With DFT (r2SCAN), we obtain for Ni2 Sb1 Sn1 (space group P-6m2) a ρλ figure of merit along the worst transport axis of 15.9 ×10⁻¹⁶ Ω m².